First-principles data

Crystal  Symmetry  System  Functional  Result
CoThS3 (cobalt thorium sulfide)  Cmcm, #63  -  r²SCAN  volume 20 Å^3/atom
intermetallic K17Pb2  P4/mmm, #123  -  r²SCAN  ρ_calc 1.34 g cm⁻³; cohesive energy 1.09 eV atom⁻¹
BaFePdAs2  I4/mmm  -  r²SCAN  E(lowest non-FM order) − E(FM) -261 meV per magnetic atom
intermetallic LuPa2Sc2Pt5  P21/m, #11  -  r²SCAN  formation energy per atom -1.2 eV atom⁻¹
beta-selenium(IV) oxide  -  -  diffusion Monte Carlo on cohesion (with LDA's fixed nodes)  atomisation energy per atom calculated with diffusion QMC 3.26 eV atom⁻¹
NaCrH4  R3  -  r²SCAN  ρ_calc 1.73 g cm⁻³; cohesive energy 2.39 eV atom⁻¹
NaGe2N3  Cmc21  -  AFQMC on the volume (against r2SCAN)  AFQMC volume correction 0.4 %
CrMoO4 (chromium molybdenum oxide)  Cmmm, #65  -  HSE06  largest local moment 2.42 Bohr magnetons; saturation magnetization 0.00 T; E(lowest non-FM order) − E(FM) -34 meV per magnetic atom
Sr2MnPtO6 (strontium manganese platinum oxide)  I4/m, #87  -  GGA-PBE  largest local moment 2.48 Bohr magnetons; saturation magnetization 0.00 T; magnitude of the spin polarization at the Fermi level 0.0 %; E(lowest non-FM order) − E(FM) -2 meV per magnetic atom
Ba2MnTcO6 (barium manganese technetium oxide)  Fm-3m, #225  -  r²SCAN  largest local moment 2.63 Bohr magnetons; saturation magnetization 0.05 T; magnitude of the spin polarization at the Fermi level 50 %
HfReBN  Cmcm  -  GGA-PBE  ρ_calc 14.78 g cm⁻³; signed distance to the hull of all other phases (positive above) 137 meV atom⁻¹; cohesive energy 7.33 eV atom⁻¹; DOS at E_F 0.29 per eV per atom
Cd2Pt2O7 (cadmium platinum oxide)  Fd-3m, #227  compare: mixture  LDA against the same mixture  E(compound) − E(competing-phase mixture) in DFT-LDA -49 meV atom⁻¹
RbCoF5 (rubidium cobalt fluoride)  P4/m, #83  -  r2SCAN+U  formation energy per atom -2.2 eV atom⁻¹
Cs2LiAs7  P21  -  r2SCAN+rVV10  ρ_calc 4.22 g cm⁻³; signed distance to the hull of all other phases (positive above) -4 meV atom⁻¹; cohesive energy 2.92 eV atom⁻¹
Rb2Pt3Se4 (rubidium platinum selenide)  Fmmm, #69  -  DD-r2SCANH with spin-orbit coupling  theoretical band gap 2.2 eV
BaP2N4  P-31m  -  r²SCAN  volume 13 Å^3/atom